HSE06 ΔSCF on r2SCAN geometries gives the metal atom (of those within 4 Å) whose 1s level changes most at interstitial H (charge +1) in a-GaZnO (Ga:Zn = 1:5) (remark: not checked against measurements; a learned potential made the glass; some sites include a lasting rearrangement of the glass) a Zn 2p XPS BE shift variability between sites where the probed atom is Zn (1 SD, n = 6) of 0.31 eV.
scalar-relativistic Hartree-Fock gives the Cu–Hf pair (neutral atoms, isolated) (lowest electronic state found, relative to the separated-atom limit) (remark: not checked against measurements) an interaction potential at an internuclear distance of 0.8 Å of 402.9 eV and an interaction potential at an internuclear distance of 0.9 Å of 235.7 eV.
r2SCAN+rVV10 gives tricarbonyl(trimethylenemethane)ruthenium adsorbed on a full inhibitor layer of 1,3-dimethylimidazol-2-ylidene (bound by IMe → C5H7N2* + ½ H2; 3.8 per nm²), less one molecule per cell, on bare Ru(0001) (1.57 nm² cell) (remark: not checked against measurements; the adsorbed precursor has a lower state, perhaps behind a barrier) a molecular E_ads, negative for exothermic adsorption of -0.86 eV.
r2SCAN ΔSCF on r2SCAN+rVV10 geometries gives a Hf atom (in C6H15HfO3; bonded to 3 O, and to 2 O of the surface) of the adsorbed product of the step O-H* + Hf(OEt)4 → O-Hf(OEt)3* + EtOH on hydroxylated α-cristobalite SiO2(101) (single silanols, 4.9 OH/nm²) (adsorbed at a surface density of 0.61 × 10¹⁴ per cm²) (remark: not checked against measurements; the product may have lower forms; less sure for a transition metal in a compound) a core-level Hf 4f7/2 binding-energy shift (relative to Hf bonded to 4 O in gaseous Hf(OEt)4) of 0.36 eV, an initial-state part of the Hf 4f7/2 shift (relative to Hf bonded to 4 O in gaseous Hf(OEt)4) of 0.93 eV and a final-state (screening) part of the Hf 4f7/2 shift (relative to Hf bonded to 4 O in gaseous Hf(OEt)4) of -0.57 eV.
LDA gives polar orthorhombic (Pca21) Hf0.5Zr0.5O2 with Ge on 6.25% of the cation sites ((111) film at 0% biaxial strain, one quasi-random Hf15Zr15Ge2O64 cell, uniform polarization reversal through the tetragonal structure) (remark: the same calculation in r2SCAN+rVV10 missed its lab check; real films switch at far lower fields) a forward intrinsic coercive field (maximum-slope estimate from the switching path) of 9.3 MV/cm and an intrinsic coercive field for backward switching, from the steepest slope of the energy path of 9.2 MV/cm.
PBEsol predicts that W-doped Ir Σ5 (210)[001] symmetric tilt grain boundary (fcc) (Γ = 1/0.83 atoms/nm²) (remark: the same calculation in r2SCAN missed its lab check) has an E_seg,min (from a bulk Ir substitutional site, negative if bound) of -0.11 eV.
RPBE on rescaled rev-vdW-DF2 geometries predicts that F in place of one Cu atom 5.4 Å below the Cu(100) surface (remark: the same calculation in rev-vdW-DF2 missed its lab check on pure metals) has a F-for-Cu substitutional energy with μ(F) = E(HF, gas) − ½E(H2, gas) and μ(Cu) = E(solid Cu) per atom of 2.10 eV.
r2SCAN on r2SCAN+rVV10 geometries predicts that a C atom (in C3H8HfN; bonded to 3 H and C) of the adsorbed product of the step O-H* + (O)2Hf(NEtMe)2* → (O)3Hf(NEtMe)* + HNEtMe (earlier: Hf(NEtMe)4 binds at O-H and loses NEtMe as HNEtMe, then the grafted group loses NEtMe as HNEtMe to another O-H) on hydroxylated monoclinic HfO2(-111) surface (2.3 terminal OH/nm², 2.3 bridging OH/nm²) (adsorbed at a surface density of 0.76 × 10¹⁴ per cm²) (remark: the product may have lower forms) has a Bader effective charge of carbon in the ground state of 0.05 e, a Bader charge of C with the core hole (hole charge included) of -1.11 e and an adsorbate's uptake of Bader electrons in response to core ionisation (overstates the charge transfer) of 0.13.
ωB97X-D3(BJ) gives the gas-phase abstraction CuI + H → Cu + HI an entropy change from separated reactants to the transition state on the doublet potential energy surface at 298 K and 1 bar of -91.4 J/(mol K) and a zero-point vibrational energy contribution to the enthalpy of activation from separated reactants along the doublet path of 9.5 kJ mol⁻¹.
r2SCAN gives Ce-doped m-HfO2 (P21/c), 6.25 cat% Ce (Hf30Ce2O64 SQS supercell, one configuration, matched to the polar phase's (111) plane at +1% biaxial strain, own lowest-energy orientation) (remark: not checked against measurements; the monoclinic phase is strongly distorted) a total energy relative to the ferroelectric orthorhombic (Pca2_1) film of 28.3 meV per formula unit.
r2SCAN+rVV10 gives the reaction SiH3CH3(g) → SiH2CH3* + H* (dissociative adsorption; SiH2CH3 goes to the Si atom and H to the Ga atom) at the two atoms of one dimer (bare Si and bare Ga) on 2×1-reconstructed clean Si(001) (A = 2.36 nm² per surface cell) (remark: not checked against measurements) an E_ads before reaction (negative = bound) of -0.54 eV and a reaction energy ΔE, separated reactants → product of -1.36 eV.
r2SCAN+rVV10 on rescaled rev-vdW-DF2 geometries predicts that a single Ni-for-Al substitution 2.1 Å under the mixed Al–Co termination of CoAl(110) (remark: the same calculation in rev-vdW-DF2 missed its lab check on pure metals; the slab may have a lower magnetic state; magnetic, but relaxed without spin) has a substitution energy relative to bulk Al and ferromagnetic bulk Ni of 1.97 eV and an energy change on moving the impurity to this site from an equivalent site 4.1 Å below the surface of -0.11 eV.